DFT results

| Crystal | Space group | Case | Functional | Remark | Result |
|---|---|---|---|---|---|
| RhAl | Pm-3m | Mg migration by the vacancy mechanism, on Al's site, paired with a vacancy of Al, rich limits set by the pure elements or spontaneous vacancies, ignoring other compounds | RPBE on r²SCAN geometries | the same calculation in r2SCAN missed its lab check; diffusion in real samples may be far faster | activation energy for diffusion including vacancy formation in the rhodium-rich limit 2.03 eV; activation energy for diffusion including vacancy formation in the aluminum-rich limit 3.62 eV |
| Al | Fm-3m, cubic | Ru diffusion by exchange with a vacancy, replacing aluminum, with an aluminum-site vacancy as its partner | optB86b-vdW on r²SCAN geometries | the same calculation in r2SCAN missed its lab check on differences between solutes | activation energy of diffusion with equilibrium vacancies 2.42 eV; diffusion activation energy at constant vacancy concentration 1.90 eV |
| Ag | Fm-3m, cubic | La diffusion by exchange with a vacancy, replacing silver, with a silver-site vacancy as its partner | r²SCAN | this method missed its lab check on differences between solutes | activation energy of diffusion with equilibrium vacancies 1.00 eV; diffusion activation energy at constant vacancy concentration 0.16 eV |
| SiTi | Pnma, orthorhombic | Au diffusion by exchange with a vacancy, replacing silicon, paired with a silicon vacancy, axes b < c < a, rich limits from the pure elements or spontaneous vacancy formation, competing compounds not considered | r²SCAN | this method missed its lab check; diffusion in real samples may be far faster | activation energy for diffusion including vacancy formation in the titanium-rich limit 4.24 eV; activation energy for diffusion including vacancy formation in the silicon-rich limit 5.85 eV |
| Al₃Ni₂ | P-3m1, trigonal | Ga diffusion by exchange with a vacancy, Ni-substitutional, in a pair with V_Ni, rich limits at Δμi = 0 or zero vacancy formation energy, whichever is reached first, without other compounds | optB86b-vdW on r²SCAN geometries | the same calculation in r2SCAN missed its lab check; the whole cell distorts, so it may depend on the cell's size; an upper bound; diffusion in real samples may be far faster | activation energy for diffusion including vacancy formation in the nickel-rich limit 4.42 eV; activation energy for diffusion including vacancy formation in the aluminum-rich limit 2.87 eV |
| CHf | Fm-3m, cubic | Ag diffusion by exchange with a vacancy, Hf-substitutional, in a pair with V_Hf, rich limits at Δμi = 0 or zero vacancy formation energy, whichever is reached first, without other compounds | optB86b-vdW on r²SCAN geometries | the same calculation in r2SCAN missed its lab check; an upper bound; a lower path may be missing; diffusion in real samples may be far faster | activation energy for diffusion including vacancy formation in the hafnium-rich limit 11.71 eV; activation energy for diffusion including vacancy formation in the carbon-rich limit 10.29 eV |
| AlMo₃ | Pm-3n, cubic | Zr diffusion by exchange with a vacancy, Mo-substitutional, in a pair with V_Mo, rich limits at Δμi = 0 or zero vacancy formation energy, whichever is reached first, without other compounds | r²SCAN | this method missed its lab check; an upper bound; diffusion in real samples may be far faster | activation energy for diffusion including vacancy formation in the molybdenum-rich limit 6.70 eV; activation energy for diffusion including vacancy formation in the aluminum-rich limit 6.36 eV |
| MoN | Pnma, orthorhombic | Ca diffusion by exchange with a vacancy, replacing molybdenum, paired with a molybdenum vacancy, axes b < c < a, rich limits from the pure elements or spontaneous vacancy formation, competing compounds not considered | PBEsol on r²SCAN geometries | the same calculation in r2SCAN missed its lab check; the perfect host can distort, which makes this less sure; a structure wasn't relaxed in its final electronic state; diffusion in real samples may be far faster | activation energy for diffusion including vacancy formation in the molybdenum-rich limit 3.86 eV; activation energy for diffusion including vacancy formation in the nitrogen-rich limit 2.79 eV |